Simulation summary

Cs3Sb7 (space group R3m) | HSEsol | V/N: 49.8 Å³/atom
Fe2S4Ti (space group I-42m, no. 121) | DFT (r2SCAN) | V/N: 23.1 Å³/atom
AgLi2NaO12Ta4 (space group Immm, no. 71) | DFT (r2SCAN) | V/N: 11.4 Å³/atom
Co2IO6 (space group R3) | DFT (r2SCAN) | V/N: 11.0 Å³/atom
CaCo4Cu3O12 (space group Im-3, no. 204) | DFT (r2SCAN) | V/N: 8.8 Å³/atom
F6Li4Zn (space group R3, no. 146) | DFT (r2SCAN) | V/N: 9.2 Å³/atom
GdPt9 (space group R-3m) | DFT-PBE | V/N: 17.3 Å³/atom
CaLaRu4 (space group F-43m) | DFT-PBE | V/N: 18.7 Å³/atom
B4PtRhV4 (space group Pmmm, no. 47) | DFT (r2SCAN) | V/N: 10.2 Å³/atom
GeO4Ti (space group Cmmm, no. 65) | DFT (r2SCAN) | V/N: 9.9 Å³/atom
Mo2Ni7Zn (space group C2/m, no. 12) | DFT-PBE | V/N: 12.0 Å³/atom
O6TaV2 (space group P42/mnm, no. 136) | r²SCAN+rVV10 | V/N: 10.5 Å³/atom
Al2MnTe4 (space group I-42m, no. 121) | r²SCANh | V/N: 32.1 Å³/atom
O6SiTe2 (space group P21/c, no. 14) | DFT-PBE | V/N: 14.6 Å³/atom
LiLuP2Zn (space group P3m1, no. 156) | DFT (r2SCAN) | V/N: 17.7 Å³/atom
H4HfV2 (space group I41/a, no. 88) | DFT-PBE | V/N: 8.2 Å³/atom